{"compound": "amorphous InGaZnO4", "system": "O atom (neighbours Zn at 1.98 Å (which has 5 O), In at 2.04 Å (5 O), In at 2.14 Å (5 O)), defect-free, quenched sample 1, 1 eV broadening, energy scale calibrated to ZnO's measured peak", "method": "r2SCAN with half a core hole", "remark": "not checked against measurements; a learned potential made the glass", "O K-edge absorption cross section at the 1st of 2 peaks [Mb]": 0.61, "O K-edge XAS peak cross-section (peak 2 of 2) [Mb]": 1.24}